Simulation summary

W in the Σ11 (113) symmetric grain boundary with a [1-10] tilt axis in bcc Mo, substituted for Mo, areal solute concentration 1.01 atoms/nm² by r²SCAN (remark: the solute's site lies off the boundary plane) => d_min(W-Mo) 2.67 Å, W solute Bader net charge -0.14 e, normal expansion relative to the clean grain boundary 0.00 Å